Calculated properties

r2SCAN, against HSE06's band edges predicts that Si substituting for B (SiB) in ZnB2O4 (I-4) has a dopant donor level below the conduction-band bottom of 0.89 eV and a defect's deepest level, from the nearer band edge of 0.89 eV.

r2SCAN, against HSE06's band edges predicts that F substituting for O (FO) in Rb2Si3B2O10 (Fdd2) has a dopant donor level below the conduction-band bottom of 1.61 eV, a defect's acceptor level, above the valence-band top of 5.70 eV and a defect's deepest level, from the nearer band edge of 1.61 eV.